{"compound": "Ba2Mg6Si3", "space_group": "P-62m", "method": "DFT-r2SCAN", "bulk elastic modulus [GPa]": 43}
{"compound": "hexagonal Ag3Ga", "space_group": "P-6m2, hexagonal", "method": "r2SCAN+rVV10", "bulk elastic modulus [GPa]": 106}
{"compound": "orthorhombic Li2MgSnS4", "space_group": "Pmn2_1, orthorhombic", "method": "r2SCAN+rVV10", "bulk elastic modulus [GPa]": 42}
{"compound": "cubic V3Zn3N", "space_group": "Fd-3m, cubic", "method": "DFT-r2SCAN", "bulk elastic modulus [GPa]": 185}